When monoclinic P21/c Hf0.5Zr0.5O2 with 6.25% cation-site Eu doping and 1.56% of O sites vacant for charge compensation (zero stress, one Hf15Zr15Eu2O63 special quasirandom structure (SQS)) is calculated with r2SCAN+rVV10 (remark: not checked against measurements), the pseudocubic short-axis length is 5.138 Å, the intermediate axis length of the pseudocubic unit cell is 5.228 Å and the longest pseudocubic axis is 5.297 Å.
When a free-standing 1.73 nm thick (0001) film of Os (P63/mmc) (8 atomic layers, 300 K, current along [1-100]) is calculated with PBEsol on rescaled r2SCAN geometries (remark: not checked against measurements), the ballistic Landauer conductance per width is 29.7 G₀/nm, the ballistic conductance per unit cross-sectional area is 1.34 ×10¹⁵ S/m², the bulk-normalized ballistic conductance per area is 1.18 and the conductivity ratio σ/σ_bulk assuming equal, constant relaxation times is 1.01.
We ran ωB97M-V//ωB97X-D3(BJ) on the gas-phase dissociative electron attachment e⁻ + In(allyl)Me2 → InMe2⁻ + allyl (remark: not checked against measurements) and found that its 0 K thermochemical threshold energy is 0.86 eV.
We ran r2SCAN meta-GGA on an O vacancy holding one H (charge 0; as H on metal; the missing O was bonded to 1 In, 1 Ga and 2 Zn; nearest metals Zn at 1.7 Å, In at 2.1 Å, Ga at 2.3 Å, Zn at 2.4 Å and In at 3.4 Å) in InGaZnO4 quenched into the amorphous state at 270 K ps⁻¹ (remark: not checked against measurements; a learned potential made the glass; it may ionize in a larger cell; this form is never the stable one in HSE06) and found that its standard deviation of the complete electron paramagnetic resonance line shape from hyperfine coupling to indium, gallium and hydrogen nuclei is 195.5 mT, its RMS field spread σ_B of the whole In, Ga and H EPR hyperfine pattern about its center of gravity (largest single-nucleus contribution excluded) is 60.1 mT and its spin PR (fraction of the ~170-atom supercell) is 0.056.
When the gas-phase dissociation SiF(NMe2)2⁺ → SiF(NMe2) + NMe2⁺ is calculated with ωB97M-V//ωB97X-D3(BJ) (remark: not checked against measurements; a ground state's spin is unsure; the ion is taken intact, though it has a lower isomer), the fragmentation energy at 0 K is 4.81 eV.
When the reaction [C5H13O2Si]* + Mo(CO)6 → [C5H13O2Si]Mo(CO)5* + CO at a full inhibitor layer of trimethoxy(propyl)silane (bound by Si(nPr)(OMe)3 → SiC5H13O2* + CH2O* + ½ H2; 2.0 per nm²) on bare Mo(110) (1.54 nm² cell, gas at 10 Pa) is calculated with transition-state theory on rev-vdW-DF2//r2SCAN+rVV10 (remark: not checked against measurements; from a constrained structure, not a true saddle; the top may be a constrained point on the way into the layer; with estimated vibrations), the Arrhenius activation energy referenced to the adsorbed state at 250 °C is 0.91 eV, the decadic logarithm of the rate coefficient in s⁻¹ for reaction out of the adsorbed state at 250 °C is 2.0, the log10(k_rev/s⁻¹) at 250 °C is -0.1 and the log10 of the reactive uptake coefficient at 250 °C is -11.2.
We ran RPBE//rev-vdW-DF2 on *CH3C(C)CC(CH3)CHO + *O → *CH3C(C)CC(CH3)CO + *OH on Ru(10-11) (remark: not checked against measurements) and found that its Δ_rE for separately adsorbed species is 0.09 eV.
When AlN in the wurtzite structure (relaxed lattice, no epitaxial constraint) is calculated with HSE06 on r2SCAN+rVV10 geometries (remark: this method missed its lab check), the computed bandgap is 5.63 eV.
We ran rev-vdW-DF2 on niobium phosphide (Nb7P4) (C2/m) (remark: not checked against measurements) and found that its formation enthalpy at 298 K including harmonic vibrational contributions, with solid Nb and black phosphorus as reference states is -0.897 eV/atom.
We ran HISS + transition-state theory with r2SCAN prefactors on interstitial H in amorphous In-Ga-Zn oxide (In:Ga:Zn = 10:1:1) (177-atom sample no. 2) (remark: a learned potential made the glass; the activation energy is too high, to judge by measurements) and found that its log₁₀ D_q (cm² s⁻¹), q = +1, at 100 °C is -24.7, its log₁₀ D_q (cm² s⁻¹), q = +1, at 200 °C is -19.3, its log₁₀ D_q (cm² s⁻¹), q = +1, at 300 °C is -15.8 and its log₁₀ D_q (cm² s⁻¹), q = +1, at 400 °C is -13.4.
When the point defect Ta_i in zincblende GeSi is calculated with HSE06 hybrid DFT (remark: a lower state may be missing; this method missed its lab check on levels), the zero-phonon line energy E_ZPL for capture of an electron by the defect with charge +1 is 0.58 eV, the reorganisation energy λ for electron capture by a centre of charge +1 is 0.13 eV, the mean phonon energy E_ph for capture of an electron by the +1 charge state is 26 meV, the Huang–Rhys factor S (lower bound, electron capture, q = +1) is 5.1, the classical barrier height E_b for radiationless electron capture at defect charge +1 is 0.37 eV and the peak photon energy emitted if electron capture by the +1 charge state is radiative is 0.45 eV.
When a shorted capacitor of wurtzite AlN (0001) between SrO-ended SrVO3(001) electrodes (8 cation planes thick, cubic perovskite SrVO3 strained to fit the film, single domain) is calculated with r2SCAN+rVV10 (remark: the same calculation in HSE06 missed its lab check; an electrode reconstructed; an interface reacted; sensitive to spin; a band edge is near the Fermi level in r2SCAN+rVV10, so carriers may spill into the film), the φ_Bn at the interface where P points from the electrode into the film is 4.59 eV, the n-type Schottky barrier with polarisation pointing towards the interface is 0.17 eV, the hole barrier height for polarization directed away from the interface is 0.17 eV and the p-type Schottky barrier with polarisation pointing towards the interface is 4.59 eV.
When the reaction Y(CH3)2* + F* + CH4(g) → Y(CH3)3* + HF(g) at a top Y atom (originally bonded to 3 O and 3 F) on fluorinated bixbyite Y2O3(111), with 3.1 F per nm² (1.94 nm² cell) is calculated with RPBE//r2SCAN+rVV10 (remark: not checked against measurements; a state may be metastable), the reaction energy of the ligand's uptake is 3.20 eV.
We ran HSE06-D3(BJ)//r2SCAN+rVV10 on the reaction MoCl5 → MoCl4* + Cl* at a full inhibitor layer of (dimethylamino)trimethylsilane (bound by SiMe3(NMe2) + H* → SiC3H9* + C2H7N; 2.7 per nm²), less one molecule per cell, on OH-terminated a-WO3 (4.1 OH/nm²) as a model for tungsten native oxide (supercell area of 1.46 nm²) (remark: not checked against measurements; one patch of a glass that a learned potential made) and found that its energy change of reaction from isolated reactants to adsorbed products is -1.03 eV.
We ran r2SCAN+rVV10 on the removal of one surface atom as SiH4(g) on initially bare Si(100), with buckled dimers (p(2×2)), after adsorbing 13.5 H per nm² (1.18 nm² cell) (remark: not checked against measurements; a rebuilt layer, which a real surface needn't reach; an upper bound) and found that its removal energy at the easiest site found, with any ligands taken from the surface is 0.21 eV.
We ran scalar-relativistic LDA on an isolated neutral Al–Ta atom pair (lowest state found, classical two-body scattering using the repulsive portion of V(R), COM collision energy) (remark: not checked against measurements) and found that its σ_MT(E = 100 eV) is 3.85 Å², its σ_MT(E = 300 eV) is 2.32 Å², its σ_MT(E = 1000 eV) is 1.18 Å² and its σ_MT(E = 3000 eV) is 0.601 Å².
We ran DFT (PBEsol) on a stack of amorphous HfO2 and amorphous SiO2 between TiN(001) electrodes with 1.7 more O per nm² (interface 1 (with the amorphous HfO2)) (remark: one small model of the interface; the same calculation in HSE06 failed its lab check on electron barriers) and found that its hole barrier height from the Fermi level to the oxide VBM is 2.91 eV.
We ran PBEsol ΔSCF on r2SCAN+rVV10 geometries on a Br atom (bonded to Mg of the surface; accepting an H bond from O) of reacted HBr (split into Br (on Mg) and H (on O)) on bare MgO(100) (coverage 0.71 per nm²) (remark: its lab check passed, but had no case like this; other products may be lower) and found that its Br 3d5/2 BE (vs. E_vac of the adsorbate-free surface, one-point calibration to experiment) is 72.51 eV.
We ran harmonic transition-state theory on optB88-vdW//rev-vdW-DF2 on the reaction SiBrCl2* → SiCl2* + Br* on Si-terminated TaSi2(10-12) (remark: the same calculation in rev-vdW-DF2 missed its lab check on barriers) and found that its log10 k_f(200 °C) in s⁻¹ is 10.9, its log10 k_f(300 °C) in s⁻¹ is 11.2, its log10 k_f(400 °C) in s⁻¹ is 11.5 and its log10 of the site-normalized backward rate constant in s⁻¹ at unit coverages, 300 °C is 8.7.
When gaseous La(iPrCp)2 (name: bis(isopropylcyclopentadienyl)lanthanum) is calculated with ωB97M-V//ωB97X-D3(BJ) (remark: not checked against measurements), the ionisation energy (vertical) is 4.33 eV and the adiabatic ionization energy (rearranged cation) is 4.03 eV.
When a surface Zn atom (bonded to 3 O, and to O of the adsorbate; 0.1 Å below the adsorbate-free surface's top heavy atom) beside the adsorbed product of the step MoO2Cl2 → MoO2Cl* + Cl* on clean wz-ZnO(10-10) surface (coverage 0.75 × 10¹⁴ cm⁻²) is calculated with PBEsol ΔSCF on r2SCAN+rVV10 geometries (remark: its lab check passed, but had no case like this; its calibration, in a metal, may not carry over; the product may have lower forms), the Zn 2p3/2 BE (vs. E_vac of the adsorbate-free surface, one-point calibration to experiment) is 1026.23 eV.
When MoO2Cl2 adsorbed on a full inhibitor layer of acetic acid (bound by AcOH → C2H3O2* + ½ H2; 5.6 per nm²) on clean TiN(100) (supercell area of 1.78 nm²) is calculated with transition-state theory on optB88-vdW//r2SCAN+rVV10 (remark: not checked against measurements; the adsorbed precursor is ionized, so this holds only at about one per cell; with estimated vibrations), the Arrhenius activation energy for molecular desorption (400 °C) is 0.65 eV, the log10 of the rate constant for non-dissociative desorption in s⁻¹ at 250 °C is 10.2, the log10 of the rate constant for non-dissociative desorption in s⁻¹ at 400 °C is 11.6 and the log10 of the rate constant for non-dissociative desorption in s⁻¹ at 550 °C is 12.5.
We ran rev-vdW-DF2 with spin-orbit coupling on an anti-aligned SnSe2 bilayer in the AbC AcB registry (P = 8 GPa along the layer normal, ABC notation starting at the bottom, uppercase for anion sites) (remark: not checked against measurements) and found that its VBM relative to the vacuum level above (at 0.39 of the way from Γ to K) is -5.714 eV, its fraction of the VBM state localized on layer 1 from the bottom is 51 %, its fraction of the VBM state localized on layer 2 from the bottom is 49 %, its E_C(M) − E_vac,top is -5.410 eV, its layer-projected weight of the conduction band minimum (CBM) on layer 1 from the bottom is 32 % and its layer-projected weight of the conduction band minimum (CBM) on layer 2 from the bottom is 68 %.
When the reaction MoCl5 → MoCl4(CH3)* + Cl* (in which the surface's Si-C bond parts, with what it took from the surface in brackets) on amorphous SiO2 with 4.1 Si-CH3 groups/nm² (supercell area of 1.45 nm²) is calculated with HSE06-D3(BJ)//r2SCAN+rVV10 (remark: not checked against measurements; may include the release of crowding strain; one patch of a glass that a learned potential made; the slab may have a lower form), the energy change of reaction from isolated reactants to adsorbed products is -0.69 eV.
When the vapor-phase elimination of atomic I from ZnClI to give ZnCl is calculated with ωB97M-V//ωB97X-D3(BJ) (remark: not checked against measurements), the bond dissociation energy at 0 K is 3.19 eV.
When Zr_Hf-Vac_O in baddeleyite-type hafnium oxide (3-coordinate O site, mean O–Hf bond length 2.08 Å, spin-only moments 0 μB (charge +2) and 1 μB (charge +1)) is calculated with HISS (remark: such barriers missed their lab check, and real ones can be far lower), the activation barrier for capture of an electron at charge +2, Marcus model is 0.23 eV.
When the reaction Al(N(CH3)3)* → Al* + N(CH3)3* on Rh(111) is calculated with harmonic transition-state theory on optB88-vdW//rev-vdW-DF2 (remark: the same calculation in rev-vdW-DF2 missed its lab check on barriers), the log10 k_f(200 °C) in s⁻¹ is 2.5, the log10 k_f(300 °C) in s⁻¹ is 4.4, the log10 k_f(400 °C) in s⁻¹ is 5.7 and the log10 of the site-normalized backward rate constant in s⁻¹ at unit coverages, 300 °C is 7.1.
When the loss of one H atom from adsorbed CH3NHCCH2 to the Ni(111) surface, leaving CH2CNHCH2* and H* is calculated with optB88-vdW//rev-vdW-DF2 (remark: the same calculation in rev-vdW-DF2 missed its lab check), the activation energy from the adsorbed reactant is 0.95 eV.
When an isolated pair of neutral Mg and Sc atoms (lowest electronic state found, relative to the separate atoms) is calculated with scalar-relativistic Hartree-Fock (remark: not checked against measurements), the interaction potential at an internuclear distance of 1.6 Å is 9.575 eV, the interaction potential at an internuclear distance of 1.8 Å is 5.780 eV, the interaction potential at an internuclear distance of 2 Å is 3.617 eV, the interaction potential at an internuclear distance of 2.2 Å is 2.318 eV, the interaction potential at an internuclear distance of 2.4 Å is 1.550 eV and the interaction potential at an internuclear distance of 2.6 Å is 1.122 eV.
We ran PBEsol + Boltzmann transport with a constant relaxation time on Sc4BCl6 (Pbam) (r2SCAN structure, axes c < a < b) (remark: the same calculation in r2SCAN missed its lab check on Hall coefficients for a constant mean free path; so anisotropic that a polycrystal's value can lie far from the mean) and found that its ordinary Hall coefficient for B ∥ a and ω_cτ ≪ 1 at 295 K (R_H < 0 for electrons) is -12.5 ×10⁻¹⁰ m³/C, its weak-field ordinary Hall coefficient at 295 K with the magnetic field along the b axis is -12.5 ×10⁻¹⁰ m³/C, its 295 K low-field ordinary Hall coefficient (B along c, electrons negative, holes positive) is -59.9 ×10⁻¹⁰ m³/C and its 295 K ordinary Hall coeff. (low field, avg. over directions, − for electrons, + for holes) is -28.3 ×10⁻¹⁰ m³/C.
We ran r2SCAN-D4//ωB97X-D3(BJ) on the gas-phase dissociative electron attachment e⁻ + F2 → F⁻ + F (parent molecule: fluorine) (remark: not checked against measurements) and found that its 0 K thermochemical threshold energy is -1.69 eV.
When monoclinic P21/c Hf0.5Zr0.5O2 with 12.5% cation-site La doping and 3.12% of O sites vacant for charge compensation (on a (001) polar-phase template at -2% epitaxial strain, in its own energetically favored orientation, one Hf14Zr14La4O62 quasirandom configuration) is calculated with r2SCAN meta-GGA (remark: not checked against measurements), the computed bandgap (counting any defect levels) is 4.20 eV.